Computed values

PBE+D3(BJ) run on ordered Ga0.75Al0.25As (space group No. 8) (remark: doubtful: it includes the strain energy of another functional's geometry) finished: ΔEf = -0.3 eV/atom
MACE-MPA-0 (machine-learned potential) run on LaRu3GeSi (space group No. 188) (remark: doubtful) finished: ΔEf = -0.6 eV/atom
r²SCAN+D3(BJ) run on ordered Hf0.2Ti0.8S0.6Se1.4 (space group No. 156) finished: ΔEf = -1.4 eV/atom
DFT (LDA) run on TiNb2Al9 (space group No. 12) finished: ΔEf = -0.4 eV/atom
BLYP run on Al3PN2 (space group No. 36) (remark: doubtful: it includes the strain energy of another functional's geometry) finished: ΔEf = -1.2 eV/atom
DFT (LDA) run on InAlO3 (space group R3c) finished: ΔEf = -2.6 eV/atom
DFT (LDA) run on ZrTi2SnS8 (space group Pm), sheet, 1 layer (remark: doubtful: it includes the strain energy of another functional's geometry) finished: ΔEf = -1.3 eV/atom
PET-MAD-S 1.6+D3(BJ) (machine-learned potential) run on YScInN3 (space group I4mm) finished: ΔEf = -1.4 eV/atom
DFT (LDA) run on PbSn4Se5 (space group I4/mmm) (remark: doubtful: it includes the strain energy of another functional's geometry) finished: ΔEf = -0.4 eV/atom
PBE+D3 run on SiGe3As4O2 (space group P1) finished: ΔEf = -0.4 eV/atom
DFT (r2SCAN) run on InTaS2Se2 (space group No. 14) finished: ΔEf = -0.6 eV/atom
DFT (PBE) run on Sc2PdCdZn2 (space group Amm2) (remark: doubtful: it includes the strain energy of another functional's geometry) finished: ΔEf = -0.4 eV/atom
DFT (PBEsol) run on Sn3PbGe4Si4 (space group Cm) finished: ΔEf = 0.1 eV/atom
DFT (PBEsol) run on Na4Ni2AlGaF14 (space group C2/m) (remark: not the ground state) finished: ΔEf = -2.6 eV/atom
DFT (r2SCAN) run on BiSbSTe2 (space group No. 6) (remark: doubtful: it includes the strain energy of another functional's geometry) finished: ΔEf = -0.2 eV/atom
DFT (PBEsol) run on ordered In0.8Al0.1Ga0.1As (space group No. 6) finished: ΔEf = -0.2 eV/atom